formula, space group, case, functional, remark, "change in relaxed work of separation per Pd atom (bulk-to-surface segregation energy, negative if embrittling) [eV]", "relaxed (W_sep − W_sep,pure)/W_sep,pure [%]"
Co, P63/mmc, "cleavage through a sheet of Pd on Co sites in the (0001) plane, 4.78 Pd per nm² or 1 per 4 primitive cells of the plane, neutral cell, cut between atomic planes 1.98 Å apart", RPBE on rescaled PBEsol geometries, the same calculation in PBEsol missed its lab check, -0.63, -12.0